Rb2Au2ZrTe4 (C222, No. 21) | HSE | calculated band gap Eg 1.78 eV
La2ScAlS6 (P2_1/c, No. 14) | r²SCAN | bulk modulus B 83 GPa
MnTa2Se6 (C2/m, No. 12) | r2SCAN+rVV10 | formation energy from the elements -0.83 eV per atom
VNi2Pt (I4/mmm, No. 139) | r²SCAN | N(EF) with SOC 0.69 per eV per atom | cohesive energy with SOC 5.07 eV per atom
C7H7NO3 (P-1, No. 2) | r2SCAN+rVV10 | electron effective mass 2.60 m_0
Tl2PuBr2Cl4 (C2/m) | r2SCAN+U | magnetic polarization J 0.16 T
Tl3F4 (R-3m, No. 166) | r²SCAN | mean Bader atomic volume of thallium 31.0 Å3 | mean Bader atomic volume of fluorine 17.4 Å3
C2H2BNF4 (P2_1, No. 4) | r2SCAN+rVV10 | electron density-of-states effective mass 18 m_0 | effective density of states in the conduction band at 300 K 1.9e+21 per cm³ | splitting between the lowest and second-lowest conduction bands 0.00 eV | effective mass of a hole (m*h) 6.2 m_0 | hole DOS effective mass 5.9 m_0 | effective density of states in the valence band at 300 K 3.6e+20 per cm³